Computed values

The (210) surface of KSrPO4 (space group Pnma) (ending in O over O, from the bulk band edges) was studied in HSE06 hybrid DFT, where its electron affinity equals 0.09 eV.

The (100) face of AuAg$_3$Y$_4$ (space group P4/mmm) (top layer Ag$_2$Au (out of Ag$_3$Au), then 4 Y and, on the other side, top layer Ag (out of Ag$_3$Au), then 4 Y) was studied in r2SCAN meta-GGA, where its mean surface energy equals 1.33 J/m² and its mean tensile surface stress averaged over directions equals 0.6 N/m.

Within HSE06 hybrid DFT, the (110) face of Ca$_2$Si$_5$N$_8$ (space group Cc) (top layer N (out of SiN$_2$), then Si, from the bulk band edges) is found to have an ionization energy of 5.97 eV.

LaTe3 (space group Cmcm) was studied in r2SCAN+rVV10, where its layer spacing in the crystal equals 13.31 Å and its shortest contact between layers equals 4.35 Å.

The (100) surface of ruarsite (RuAsS) (space group P21/c) (ending in S over Ru) was studied in r2SCAN meta-GGA, where its outer atoms move out from slab middle (S) equals -0.15 Å.

Within r2SCAN meta-GGA, the (11-20) surface of HfTiP (space group P-62m) (ending in 2 Ti over 3 P) is found to have a work function of 2.94 eV.

The point defect Vac$_\text{Hf}$ in SnHfS$_3$ (space group Pnma) (in the growth that favours it most) was studied in r2SCAN+rVV10 with HSE06 band edges (remark: further charges may be stable), where its formation energy with Fermi level at valence band top (charge +2) equals 3.26 eV, its formation energy with Fermi level at valence band top (charge +1) equals 3.38 eV, its formation energy with Fermi level at valence band top (charge 0) equals 3.12 eV, its formation energy with Fermi level at valence band top (charge -1) equals 3.95 eV, its formation energy with Fermi level at valence band top (charge -2) equals 4.10 eV and its formation energy with Fermi level at valence band top (charge -3) equals 5.01 eV.

The (110) surface of Sr3PdIrO6 (space group C2/c) (ending in O over Sr, from the bulk band edges) was studied in r2SCAN meta-GGA, where its ionization energy equals 3.57 eV.

Ag$_\text{i}$ migration in zirconium dioxide (ZrO$_2$) (monoclinic, doubly positive, unpaired electrons: 1) was studied in RPA+ on r2SCAN's orbitals (remark: The program warned of lost_moment; this method missed its lab check), where its migration barrier (in all three dimensions) equals 2.77 eV.

Within HSE06 hybrid DFT, SnIr2S5 (space group P2/m) is found to have a computed layer band gap of 2.00 eV.

The point defect Sb$_\text{Sn}$ in SnGeTe$_2$ (space group R3m) was studied in HSE06 hybrid DFT, where its transition level above valence band (0/-1) equals 0.00 eV and its transition level below conduction band (0/-1) equals 0.28 eV.

Within r2SCAN+rVV10, the (001) face of rhenium oxytetrafluoride (ReOF$_4$) (space group C2/c) (top layer O, then F and ReF$_2$) is found to have an outer atoms move out from slab middle (O) of 0.08 Å.

Within r2SCAN meta-GGA, the (100) surface of NbRhGe (space group Pnma) (ending in Nb over Rh) is found to have a surface energy of 2.69 J/m2.

Within r2SCAN with HSE06 band edges, the point defect S$_\text{O}$ in thortveitite-type zinc pyrophosphate (site 8j at 0.22 0.15 0.22) (remark: further charges may be stable) is found to have a zero phonon line (electron capture at charge +2) of 4.43 eV, a relaxation energy (electron capture at charge +2) of 3.02 eV, a mean phonon energy (electron capture at charge +2) of 67 meV, a lower bound on the Huang Rhys factor (electron capture at charge +2) of 45.3, a classical barrier to nonradiative capture (electron capture at charge +2) of 0.16 eV and an emission peak if radiative (electron capture at charge +2) of 1.41 eV.

The (0001) face of Ce$_2$N$_2$Se (space group P$\bar{3}$m1) (top layer half a plane of Se, then Ce) was studied in r2SCAN meta-GGA, where its surface energy equals 1.05 J/m2.

The (102) face of Bi$_2$TmO$_4$Br (space group P4/mmm) (top layer O, then O and Bi, from the bulk band edges) was studied in r2SCAN meta-GGA (remark: 4f levels left out), where its ionization energy equals 5.94 eV.

The (10-11) surface of CdSnAsP (space group R3m) (ending in half a plane of Cd over P) was studied in r2SCAN+rVV10, where its work function equals 4.89 eV.

Within HSE06 hybrid DFT, the (100) face of AlIn$_2$P$_3$ (space group I$\bar{4}$m2) (top layer AlIn2P3, then AlIn2P3, from the bulk band edges) is found to have an electron affinity of 3.64 eV.

Ca$_\text{i}$ migration in GaInAs$_2$ (space group P$\bar{4}$m2) (ordered zinc-blende, doubly positive) was studied in r2SCAN meta-GGA, where its migration barrier (within the (0 0 1) plane) equals 1.24 eV and its upper bound on the migration barrier (in all three dimensions) equals 1.38 eV.

Fe on Ga's site in InGaN2 (space group I-42d) (in equilibrium with the phases into which the crystal would decompose) was studied in r2SCAN with HSE06 band edges, where its formation energy with Fermi level in mid gap equals 0.47 eV.

The point defect Vac$_\text{P}$ in SrLi$_4$P$_2$ (space group R$\bar{3}$m) (in the growth that favours it most) was studied in r2SCAN with HSE06 band edges (remark: further charges may be stable), where its formation energy with Fermi level at valence band top (charge +3) equals -0.98 eV, its formation energy with Fermi level at valence band top (charge +2) equals -1.22 eV, its formation energy with Fermi level at valence band top (charge +1) equals -0.69 eV and its formation energy with Fermi level at valence band top (charge 0) equals 0.93 eV.

Within r2SCAN meta-GGA, Se on Si's site next to Sn on Si's site in diamond cubic Si (space group Fd-3m) is found to have a lowest energy found relative to the nearest pair (charge +2, 3.85 Å apart) of 0.36 eV, a lowest energy found relative to the nearest pair (charge +2, 4.52 Å apart) of 0.36 eV and a lowest energy found relative to the nearest pair (charge +2, 5.45 Å apart) of 0.36 eV.

Within HSE06 hybrid DFT, the (010) face of SnCdCu$_2$Se$_2$S$_2$ (space group Fmm2) (top layer CdSnSe$_2$, then S, from the bulk band edges) is found to have an ionization energy of 5.64 eV.

A random alloy of Ni3Si0.5Fe0.5 (space group Pm-3m) was studied in r2SCAN meta-GGA, where its mean sizes of spin moments in atomic spheres (Ni) equals 0.54 μB and its mean sizes of spin moments in atomic spheres (Fe) equals 3.22 μB.

Within r2SCAN+rVV10 with HSE06 band edges, the point defect Sb$_\text{Te}$ in yttrium(III) telluride (Y$_2$Te$_3$) (space group R$\bar{3}$m) (site 3a at 0 0 0) is found to have a transition level above valence band (0/-1) of 0.05 eV and a transition level below conduction band (0/-1) of 1.46 eV.

Within HSE06 hybrid DFT, the (11$\bar{2}$) face of V$_2$CrRbO$_7$ (space group P2/c) (top layer half a plane of O, then half a plane of O and O, from the bulk band edges) is found to have an ionization energy of 7.51 eV.

Within r2SCAN+rVV10, the (100) face of BiTh (space group Pm$\bar{3}$m) (top layer half a plane of Th, then Bi) is found to have a tensile surface stress averaged over directions of -1.5 N/m.

Within r2SCAN with HSE06 band edges, Co on Ga's site in wurtzite GaN (space group P63mc) is found to have a unpaired electrons (charge +2) of 0.00, a unpaired electrons (charge 0) of 4 and a unpaired electrons (charge -1) of 3.

The point defect S$_\text{i}$ in magnesium thioaluminate (MgAl$_2$S$_4$) (space group R$\bar{3}$m) was studied in HSE06 hybrid DFT (remark: further charges may be stable), where its transition level above valence band (0/-2) equals 1.88 eV and its transition level below conduction band (0/-2) equals 1.10 eV.

The Si$_\text{Ga}$–Mg$_\text{Ga}$ center in β-gallium(III) oxide (space group C2/m) was studied in HSE06 hybrid DFT, where its net spin moment (charge +1) equals 1 μB and its net spin moment (charge 0) equals 0 μB.

Within r2SCAN+rVV10 on a learned potential's paths, Br migration by the vacancy mechanism in EuOBr (space group P4/nmm) (path: the easiest) is found to have a migration barrier of 0.69 eV.

The point defect Ge$_\text{Sb}$ in KSb (space group P2$_1$/c) (site 4e at 0.32 0.6 0.29) was studied in r2SCAN+rVV10 with HSE06 band edges, where its emission width at 300 K (hole capture at charge -1) equals 0.21 eV.